We ran r2SCAN+rVV10 on a freestanding (001)-oriented nonpolar Pbcn ZrO$_{2}$ thin film with a thickness of 6 cation layers (top and bottom surfaces each with 2 H$_{2}$O added per 28 Å², Miller indices of the 5.0 × 5.6 × 5.2 Å cell) (remark: not checked against measurements; the Pbcn crystal isn't quite a minimum; it may have no barrier to the lower form; only metastable) and found that its effective coordination number in cation layer 1 (counted from the surface, mean of both faces) is 5.8, its effective coordination number in cation layer 2 (counted from the surface, mean of both faces) is 5.7 and its effective coordination number in cation layer 3 (counted from the surface, mean of both faces) is 5.7.
When an unsupported (001) nanosheet comprising 2 cationic layers of orthorhombic Pca21-Hf$_{0.5}$Zr$_{0.5}$O$_{2}$ (clean slab, c as the polar axis, Hf layers alternating with Zr layers, sides named by the initial, as-cut polarization) is calculated with r2SCAN+rVV10 (remark: not checked against measurements; the film left that phase as it relaxed, and what it became depends on the search), the effective coordination number in cation layer 1 (counted from the polarization's positive face) is 4.7 and the effective coordination number in cation layer 2 (counted from the polarization's positive face) is 4.7.
When a free-standing (001) slab of monoclinic (P21/c) HfO$_{2}$ with 6 cation layers (both in-plane lattice parameters strained by -1.5%, bare faces) is calculated with r2SCAN+rVV10 (remark: not checked against measurements), the effective coordination number in cation layer 1 (counted from the surface, mean of both faces) is 4.9, the effective coordination number in cation layer 2 (counted from the surface, mean of both faces) is 6.3 and the effective coordination number in cation layer 3 (counted from the surface, mean of both faces) is 6.5.
When a (100) slab in vacuum with 4 cation layers cleaved from bulk α-PbO$_{2}$-type TiO$_{2}$ (space group Pbcn) (pristine surface, indexed using lattice parameters 4.5, 5.5 and 4.9 Å) is calculated with r2SCAN+rVV10 (remark: not checked against measurements), the effective coordination number in cation layer 1 (counted from the surface, mean of both faces) is 4.5 and the effective coordination number in cation layer 2 (counted from the surface, mean of both faces) is 5.8.